HfTiO₄ (#31), -3.6% biaxial strain in the (010) plane, other dimensions held / DFT (PBEsol) (remark: doubtful) / E_strain: 22.88 meV/atom
SrMgSe₂ (#166), -0.75% biaxial strain in the (0001) plane / DFT (PBE) / E_strain: 0.876 meV/atom / avg. in-plane stress (+ = tension): -0.722 GPa
BaZnAsF (P4/nmm), -2.4% uniaxial strain along [100] / PET-OMAD-S+D3(BJ) (machine-learned potential) / E_strain: 3.426 meV/atom / uniaxial normal stress (compression negative): -2.282 GPa
RhBi2 (P21/c), +3% biaxial strain in the (001) plane / SevenNet-0 (machine-learned potential) / E_strain: 12.12 meV/atom / avg. in-plane stress (+ = tension): 2.499 GPa
In4Ga2P3As3 (Cm), +5.4% shear strain between [001] and [010] / PET-OMat-S (machine-learned potential) / E_strain: 5.003 meV/atom / shear stress: 1.137 GPa
Mg₂GeSiN₄ (#7), +3.6% uniaxial strain along [100] / PET-OMAD-S (machine-learned potential) / E_strain: 11.22 meV/atom / uniaxial normal stress (compression negative): 9.088 GPa
α-Si₃N₄, -3% uniaxial strain along [1-100], other dimensions held / GFN1-xTB (tight binding) (remark: doubtful: it includes the strain energy of another functional's geometry) / E_strain: 46.80 meV/atom
zincblende GaN (#216), +2.4% biaxial strain in the (110) plane / PW91 / E_strain: 16.16 meV/atom / avg. in-plane stress (+ = tension): 8.733 GPa
Sr2Nb2O7 (Cmc21), -0.5% biaxial strain in the (100) plane / PET-OMAD-S (machine-learned potential) / E_strain: 0.318 meV/atom / avg. in-plane stress (+ = tension): -0.754 GPa
InGaPSb (#156), +1.2% biaxial strain in the (0001) plane / DFT (PBE) / E_strain: 2.803 meV/atom / avg. in-plane stress (+ = tension): 1.365 GPa
InGa₂AlO₆ (#146), -1.2% biaxial strain in the (0001) plane / DFT (PBEsol) / E_strain: 4.319 meV/atom / avg. in-plane stress (+ = tension): -5.425 GPa
LaLuO₃ (#12), +2% uniaxial strain along [100], other dimensions held / DFT (r2SCAN) / E_strain: 2.906 meV/atom / uniaxial normal stress (compression negative): 3.632 GPa
SrCu₂O₂ (#141), +3% biaxial strain in the (001) plane / PET-OMat-S (machine-learned potential) / E_strain: 6.900 meV/atom / avg. in-plane stress (+ = tension): 2.282 GPa
SnGe5 (Imm2), +0.8% biaxial strain in the (100) plane / MACE-MPA-0 (machine-learned potential) / E_strain: 1.200 meV/atom / avg. in-plane stress (+ = tension): 0.948 GPa
Ga₃As₂Sb (#156), +4.5% shear strain between [11-20] and [1-100] / DFT (PBE) / E_strain: 5.575 meV/atom / shear stress: 1.593 GPa
B1 CaS, +2% uniaxial strain along [001], other dimensions held / WC (remark: doubtful: it includes the strain energy of another functional's geometry) / E_strain: 7.551 meV/atom
CdZnS2 (P3m1), +4.5% biaxial strain in the (11-20) plane, other dimensions held / Stillinger-Weber (force field) / E_strain: 43.55 meV/atom / avg. in-plane stress (+ = tension): 6.389 GPa
NaMnH₃ (#221), +1.5% biaxial strain in the (111) plane, other dimensions held / MS2 (remark: not the ground state; doubtful: it includes the strain energy of another functional's geometry) / E_strain: -0.905 meV/atom
Cu (Fm-3m), -0.8% uniaxial strain along [110] / PET-OMat-S (machine-learned potential) / E_strain: 0.337 meV/atom / uniaxial normal stress (compression negative): -1.184 GPa
WRe₂S₃Se₃, free-standing 2D crystal, +2% biaxial strain in its plane / DFT (PBE) / E_strain: 9.647 meV/atom / mean in-plane 2D stress (positive = tensile): 2.450 N/m
O3-NaScO₂, +1.5% biaxial strain in the (0001) plane / PET-OMat-S (machine-learned potential) / E_strain: 5.082 meV/atom / avg. in-plane stress (+ = tension): 4.405 GPa
Ge₃Sb₂S₃Te₃ (#8), -1.5% biaxial strain in the (100) plane / SevenNet-l3i5 (machine-learned potential) / E_strain: 2.172 meV/atom / avg. in-plane stress (+ = tension): -0.822 GPa
Mg₂CdIn₂SiO₈ (#8), +0.8% biaxial strain in the (001) plane / DFT (PBE) / E_strain: 0.891 meV/atom / avg. in-plane stress (+ = tension): 1.576 GPa
LaYAl₂O₆ (#155), -1% uniaxial strain along [0001] / DFT (PBE) / E_strain: 1.217 meV/atom / uniaxial normal stress (compression negative): -3.373 GPa
coesite (SiO2) (C2/c), +0.75% biaxial strain in the (001) plane / DFT (PBEsol) / E_strain: 0.590 meV/atom / avg. in-plane stress (+ = tension): 1.467 GPa
Pb₂SSe (#166), +2% biaxial strain in the (11-20) plane / PET-OMAD-S (machine-learned potential) / E_strain: 5.607 meV/atom / avg. in-plane stress (+ = tension): 1.596 GPa
Sc₄In₃N₇ (#12), -1% uniaxial strain along [010] / SevenNet-l3i5 (machine-learned potential) / E_strain: 0.991 meV/atom / uniaxial normal stress (compression negative): -2.635 GPa
Pd₂Ag₇Cu₃Sn₄ (#6), -3.6% uniaxial strain along [001], other dimensions held / DFT (PBEsol) (remark: doubtful) / E_strain: 12.35 meV/atom
2H-SiGe, +2.4% biaxial strain in the (10-10) plane, other dimensions held / Tersoff (force field) / E_strain: 15.40 meV/atom / avg. in-plane stress (+ = tension): 4.587 GPa
SrHF (#216), -1.5% biaxial strain in the (001) plane / AM05 / E_strain: 2.551 meV/atom / avg. in-plane stress (+ = tension): -1.636 GPa
Cd3ZnS2Se2 (Pm), -1.2% biaxial strain in the (001) plane / Stillinger-Weber (force field) / E_strain: 3.110 meV/atom / avg. in-plane stress (+ = tension): -1.675 GPa
ferroelectric orthorhombic HfO₂, +1% biaxial strain in the (001) plane / DFT (PBEsol) (remark: doubtful) / E_strain: 3.025 meV/atom